DFT results

## Ge3Sn6C (R3m)
PET-OMAD-S (machine-learned potential) results
remark: without LO-TO splitting
maximum zone-center phonon frequency (no LO-TO splitting): 514 cm^-1

## rock salt HfN, +2.4% uniaxial strain along [111]
HSE06 results
electronic density of states near the Fermi level (within about 0.2 eV): 0.263 states/eV per atom
Fermi velocity averaged over the Fermi surface: 12.16 10⁵ m/s
E(ε) − E(0): 6.877 meV per atom
uniaxial stress (tension positive): 7.675 GPa

## Cu2ZnBr2I2 (#1)
MVS results
computed direct band gap: 2.505 eV

## TaW3C2N2 (#8), -0.8% uniaxial strain along [001]
PBEsol results
electronic density of states near the Fermi level (within about 0.2 eV): 0.214 states/eV per atom
E(ε) − E(0): 1.373 meV per atom
uniaxial stress (tension positive): -5.334 GPa

## CoAg (#166), +1.6% biaxial strain in the (0001) plane
PBEsol results
electronic density of states near the Fermi level (within about 0.2 eV): 1.183 states/eV per atom
Fermi velocity averaged over the Fermi surface: 3.114 10⁵ m/s
spin polarization ratio near the Fermi energy: -75.19 %
maximum atom-resolved spin moment: 1.767 μ_B
magnetocrystalline anisotropy energy E_MCA (positive favors an easy axis): -0.085 meV per atom
K_MCA (> 0 for an easy axis): -0.975 MJ/m³

## GaAl2P3 (#156), -1.6% uniaxial strain along [0001]
WC results
computed direct band gap: 1.840 eV

## CaMgNiGa2 (#123), at 6 GPa
LAK results
electronic density of states near the Fermi level (within about 0.2 eV): 0.426 states/eV per atom

## C4H5NO4S (#2), +4.5% biaxial strain in the (001) plane
rVV10 results
computed E_g: 3.52 eV